Simulation summary

## ZnSe (F-43m) at 6.25% Li occupancy of the Zn site (1.4×10²¹ Li atoms per cm³), periodic array of neutral dopants, at the undoped r2SCAN lattice, no spin-orbit coupling
DFT (r2SCAN) results
remark: not checked against measurements
Fermi level position below the valence band maximum of the undoped host at the same hole concentration with a jellium background: 0.223 eV